With r²SCAN+U shifted to the HSE06 gap, we obtain for CdFe2AsO4 (C2/c) a refractive index at long wavelengths of 4.05, an electronic permittivity of 16.4, a birefringence at long wavelengths of 3.409, a birefringence at 589 nm of 2.407, an onset of direct absorption at 1 per μm of 0.72 eV and a calculated onset above band gap of 0.00 eV.

Calculations on NbTiVW (F-43m, #216) with r²SCAN yield a mean Bader basin volume (Ti) of 11.1 Å³, a mean Bader basin volume (Nb) of 17.1 Å³, a mean Bader basin volume (V) of 12.8 Å³ and a mean Bader basin volume (W) of 23.9 Å³.

With r²SCAN, we obtain for Cd2Cs2O3 (P21/c, #14) an electrons per atom (filled shells, Cs 5p) of 5.9, a band centre from the valence band top (filled shells, Cs 5p) of -7.73 eV, an electrons per atom (filled shells, Cd 4d) of 9.9, a band centre from the valence band top (filled shells, Cd 4d) of -6.96 eV, an electrons per atom (filled shells, O 2p) of 5.3 and a band centre from the valence band top (filled shells, O 2p) of -1.31 eV.

Calculations on CrMn4V3 (P4/mmm, #123) with r²SCAN yield a permittivity at 633 nm (ε1) of 2.1 and a permittivity at 633 nm (ε2) of 19.

Calculations on AgAu2Pd3 (Cmmm, #65) with r²SCAN yield a formation energy of -0.1 eV/atom.

Calculations on Pt6Cu5 (P-1) with r²SCAN yield a volume of 14 Å³/atom.

Calculations on Cl5CoPbRb (C2/c, #15) with r²SCAN+U+rVV10 yield a distance to the next valence band of its spin of 0.15 eV.

With r²SCAN+rVV10, we obtain for SbTe2 (P-3m1, #164) a resistivity times mean free path along worst axis of 15.4 ×10⁻¹⁶ Ω m².

With r²SCAN+U+rVV10 shifted to the HSE06 gap, we obtain for Cl8MnPb2Sr (P2/m, #10) a refractive index at 589 nm (at 21° from c) of 1.93, a refractive index at 589 nm (at 21° from a) of 1.95 and a refractive index at 589 nm (along b) of 1.96.

With r²SCAN+U, we obtain for Br6MgNpTl (P-31c, #163) a volume of 36 Å³/atom.

With r²SCAN+rVV10, we obtain for C16H12N2NiO8S4 (P-1, #2) a nearest neighbours (H–O) of 1.01 Å, a nearest neighbours (N–H) of 1.03 Å, a nearest neighbours (H–C) of 1.08 Å, a nearest neighbours (C–O) of 1.21 Å, a nearest neighbours (C–C) of 1.38 Å and a nearest neighbours (C–S) of 1.70 Å.

Calculations on Cl2I5Rb3Sn2 (I4/mmm, #139) with r²SCAN+rVV10 yield a formation energy of -1.2 eV/atom.